DFT results

## tetragonal ordered PdSi0.25Ge0.75 (I4mm, tetragonal)
r²SCAN results
remark: doubtful: it includes the strain energy of another functional's geometry
formation energy per atom: -0.37 eV per atom

## trigonal Ga2AlP3 (P3m1, trigonal), +2.4% (0001) biaxial strain, out-of-plane dimension fixed
PBEsol results
remark: without LO-TO splitting
highest Γ-point phonon frequency: 444 cm-1

## hexagonal Cu2BiSb (P-6m2, hexagonal), (0001) in-plane biaxial strain of -3%
revPBE results
D(E) averaged from about 0.2 eV below to about 0.2 eV above EF: 0.410 states/eV per atom
⟨vF⟩: 8.305 10⁵ m/s

## HfTiSi2O8 (Pmmm), -4.5% biaxial strain in the (010) plane
PET-OMAD-S+D3(BJ) (machine-learned potential) results
average volume per atom: 8.9 Å3/atom